Computed values

## AlN, zinc replacing aluminum adjacent to yttrium replacing aluminum (ZnAl–YAl), charge +1, spin 1, about C1 symmetry, nucleus: N with 3 Al at 1.91 Å and 1 Zn at 2.19 Å, 3.31 Å from the atom with the most spin
PBEsol on HSE06 geometries results
¹⁴N isotropic hyperfine coupling constant: 4.33 MHz
dipolar hyperfine coupling T of ¹⁴N (A∥ = A$_{iso}$ + 2T): 8.45 MHz
e²Qq/h (¹⁴N): 3.47 MHz
site spin magnetisation (Voronoi-cell integration): 0.363 electrons

## baddeleyite (O$_{2}$Zr), nitrogen replacing oxygen adjacent to gallium replacing zirconium (NO–GaZr), charge +1, spin 1/2, on the O site with 3 Zr at a mean 2.09 Å, about C1 symmetry, nucleus: Ga with 4 O at 1.85 to 2.17 Å and 1 N at 1.93 Å, part of the defect, 1.93 Å from the atom with the most spin
r2SCAN on HSE06 geometries results
remark: this charge is never the stable one
⁶⁹Ga quadrupolar coupling constant C$_{Q}$: -24.9 MHz
site spin magnetisation (Voronoi-cell integration): -0.005 electrons

## Si(100)-(2×1), with one OH and one H on each dimer, and every OH on the same side of the row, F atom (bonded to Ta; F-Ta 1.85 Å) of intact adsorbed TaF5, coverage 0.85 per nm²
r2SCAN ΔSCF on r2SCAN+rVV10 geometries results
remark: its lab check passed, but had no case like this; the surface is metastable, as it has a lower form; less sure, as electrons probably drifted into a level that the hole pulls down
F 1s binding energy (referenced to the vacuum level of the adsorbate-free surface, calibrated to one measured line): 690.83 eV

## Cl adsorbed on clean GaN(10-10), coverage 12.2 nm⁻², A = 0.99 nm² per surface cell
r2SCAN+rVV10 results
remark: a rebuilt layer, which a real surface needn't reach
vacuum level offset between the modified and unmodified surfaces (modified minus unmodified), referenced to the bulk-like region of the slab: 1.78 eV

## reaction of the silicon oxynitride model cluster Si(OSiH$_{3}$)$_{2}$(NH$_{2}$)-NHSiH$_{3}$ with aqueous H$_{2}$F$_{3}$⁻ to break the Si–N bond, with 3 extra explicit water molecules and 1 M etchant, via an associative route
ωB97M-V/C-PCM//B3LYP-D4 results
remark: this method missed its lab check; in ωB97M-V/SMD it lies below a neighboring minimum, so is no barrier from that side
ΔG of TS2 vs. separated reactants (H transfer, 25 °C): 2.3 kJ mol⁻¹

## product complex of the gas-phase protolysis YCp3 + HCOOH → Y(HCOO)Cp2 + CpH, multiplicity: singlet
ωB97X-D3(BJ) results
Y–C separation for the bond that undergoes scission in the reaction: 3.08 Å
Y–C Mayer BO (bond cleaved in the reaction): 0.22
H–O separation for the bond that undergoes scission in the reaction: 2.58 Å
H–O Mayer BO (bond cleaved in the reaction): 0.00
Y-O bond distance (bond that forms during the reaction): 2.36 Å
Y-O Mayer bond order (bond formed by the reaction): 0.90

## α-quartz O$_{2}$Si, tin replacing silicon adjacent to phosphorus replacing silicon (SnSi–PSi), μ$_{tot}$(q = 0) = 1 μB, μ$_{tot}$(q = -1) = 0 μB, q = 0 in a metastable atomic configuration
DFT-HSE06 results
remark: such values missed their lab check
E(q = 0, R$_{eq}$ of q = -1) − E(q = 0, R$_{eq}$ of q = 0): 1.64 eV
E(q = -1, R$_{eq}$ of q = 0) − E(q = -1, R$_{eq}$ of q = -1): 1.80 eV

## bare GaAs(110), O atom (bonded to H and C) of intact adsorbed HCOOH, coverage 0.74 per nm²
r2SCAN+rVV10 results
d(O–H): 1.00 Å
d(O–C): 1.30 Å
height above the topmost non-hydrogen atom of the adsorbate-free surface: 2.5 Å